Calculated properties

cubic (3C) SiC layer with a thickness of 20 µm and a doping density of 2 × 10¹⁵ cm⁻³ | VASP (PBE) | V_(BR) 1160 V | E_max at breakdown 0.928 MV/cm | field at which the electron impact ionization coefficient reaches 10⁴ cm⁻¹ 1.08 MV/cm | drift velocity of electrons at breakdown 1.59 10⁷ cm/s
5 µm thick 3C-AlGaN₂ layer with a doping concentration of 1 × 10¹⁷ cm⁻³ | VASP (mBJ) | V_(BR) 655 V | E_max at breakdown 5.19 MV/cm | tunneling current density at breakdown (log10) -5.85 A/cm² | impact ionisation threshold for holes 5.30 eV